{"formula": "a-In-Ga-O (cation ratio In:Ga = 1:5)", "case": "Ga atom (neighbours O at 1.85, 1.85 and 1.87 Å; H at 1.54 Å; nearest metal Ga at 3.04 Å; 1.54 Å from the defect) at an O vacancy holding one H (charge -1; as H on metal; the missing O was bonded to 1 In and 2 Ga; nearest metals Ga at 1.6 Å, Ga at 2.0 Å, In at 2.2 Å, Ga at 3.3 Å and Ga at 3.3 Å)", "xc": "LAK ΔSCF on r2SCAN geometries", "remark": "not checked against measurements; a learned potential made the glass; metals trap two of the electrons, and in HSE06 such forms are almost never as stable as charge +1; without the cell's charged background, about 0.2 eV higher per unit of positive charge", "Ga 2p core-level shift (CLS) from the mean Ga binding energy in the pristine film [eV]": -0.69}
{"formula": "α-cristobalite SiO2(101) with a single-silanol density of 4.9 nm⁻²", "case": "reaction O-H* + Sn(iPr)(NMe2)3 → O-Sn(iPr)(NMe2)2* + HNMe2 (first ligand exchange), simulation box cross-sectional area: 1.63 nm2", "xc": "r2SCAN+rVV10", "remark": "not checked against measurements", "adsorption energy prior to reaction (negative values indicate binding) [eV]": -1.40, "final-state energy with the by-product desorbed, referenced to the isolated reactants (best site found) [eV]": -1.65}
{"formula": "beta-silicon nitride", "case": "phosphorus-on-silicon substitution complexed with a germanium-on-silicon substitution, total spin moment of 1 μB in the 0 charge state and 0 μB in the -1 charge state, with a metastable structure in the 0 charge state", "xc": "r2SCAN + one-dimensional multiphonon theory with HSE06 coupling", "remark": "one charge is never the lowest (negative U); it has rearranged away from the named sites; one vibration describes it poorly; such values missed their lab check badly, and real capture can be far faster", "direct multiphonon electron capture cross-section at room temperature, charge state 0 [cm²]": 1.9e-14}
{"formula": "BP (F-43m) with C on 6.25% of the B sites (2.7×10²¹ cm⁻³)", "case": "periodic array of neutral dopants, at the undoped r2SCAN lattice, no spin-orbit coupling", "xc": "HSE06 on r2SCAN geometries", "remark": "this method missed its lab check", "m*_opt (undoped host, rigid bands, same electron concentration) [m0]": 0.433, "unscreened plasma energy Ep for an equal density of conduction electrons in the frozen band structure of the undoped crystal [eV]": 2.92}
{"formula": "an antiparallel bilayer of CdI2-type ZnBr2 on GaSe sliding from AbbA BaC to AbbA CbA stacking", "case": "sites lettered from the bottom, anions in capitals, strained to a common lattice", "xc": "optB86b-vdW", "remark": "not checked against measurements", "a-axis lattice constant [Å]": 3.758, "electrostatic potential step change (top − bottom, in vacuum) [mV]": 15.1, "2D switchable OOP polarization (half the absolute change in dipole moment per area) [pC/m]": 0.067}
{"formula": "a-In-Zn-O (cation ratio In:Zn = 5:1)", "case": "O atom (neighbours Zn at 1.89 Å (which has 4 O), In at 2.07 Å (5 O), In at 2.14 Å (5 O), In at 2.34 Å (4 O); 2.79 Å from the defect) at an O vacancy (charge 0; the missing O was bonded to 3 In; nearest metals In at 1.5 Å, In at 1.9 Å, In at 2.7 Å, In at 2.8 Å and Zn at 2.9 Å)", "xc": "HSE06 ΔSCF on r2SCAN geometries", "remark": "not checked against measurements; a learned potential made the glass", "O 1s core-level shift (CLS) from the mean O binding energy in the pristine film [eV]": 0.32}
{"formula": "w-aluminum nitride", "case": "nitrogen vacancy complexed with a zinc-on-aluminum substitution, spin magnetic moments of 1 and 0 μB in charge states -1 and -2, respectively", "xc": "HISS + one-dimensional multiphonon theory with HSE06 coupling", "remark": "such values missed their lab check badly, and real capture can be far faster", "direct multiphonon electron capture cross-section at room temperature, charge state -1 [cm²]": 3.3e-18}
{"formula": "amorphous In-Ga-Zn-O (In:Ga:Zn = 1:1:4)", "case": "Zn atom (bonded to 4 O at 1.90 to 2.02 Å), non-defective cell, melt-quench realization 5", "xc": "r²SCAN", "remark": "such values missed their lab check; a learned potential made the glass", "C_Q(⁶⁷Zn) [MHz]": 17.5, "η (EFG)": 0.69}